Simulation summary

compound & space group & method & result \\
\hline
La2WO4(TeO3)2 & C2/c & DFT (r2SCAN) & mean Bader charge on lanthanum atoms 2.27 e; mean Bader charge on tungsten atoms 3.05 e; mean Bader charge on tellurium atoms 2.37 e; mean Bader charge on oxygen atoms -1.23 e \\
C6H6O3 & P-1 & r2SCAN+rVV10 & conduction-band effective mass 3.50 m0 \\